Simulation summary

PBEsol+DMFT predicts that Na2Rh (Fm-3m) has a maximum long-time d-shell magnetic moment in the paramagnetic phase of 0.965 μB and a largest instantaneous d-shell magnetic moment of 1.056 μB.